Simulation summary

* monoclinic Ca₂V₃O₈ [C2/m], (100) slab, against: GaAs: band alignment (HSE06, as a correction to r2SCAN+rVV10) HSE06 conduction band offset relative to GaAs 2.89 eV, Ev(GaAs) − Ev at the HSE06 level -1.92 eV, HSE06 limiting barrier height for carriers from GaAs -1.92 eV
* orthorhombic NdCrO₃ [Pnma], (100) slab, against: GaAs: band alignment (HSE06, as a correction to r2SCAN+U+rVV10) (remark: 4f levels left out) HSE06 conduction band offset relative to GaAs 1.79 eV, Ev(GaAs) − Ev at the HSE06 level 1.17 eV, HSE06 limiting barrier height for carriers from GaAs 1.17 eV
* rhombohedral MgNi₄O₈ [R3̄m], (0001) slab: band alignment (HSE06, as a correction to r2SCAN+U) HSE06 conduction band offset relative to GaAs 0.57 eV, Ev(GaAs) − Ev at the HSE06 level 0.01 eV, lower of the electron and hole barriers from GaAs (HSE06, most stable facet) 0.01 eV
* ZrSnO3 [Pbam], (010) surface: band alignment (HSE06, as a correction to r2SCAN) HSE06 conduction band offset relative to GaAs 1.99 eV, Ev(GaAs) − Ev at the HSE06 level -0.15 eV, lower of the electron and hole barriers from GaAs (HSE06, most stable facet) -0.15 eV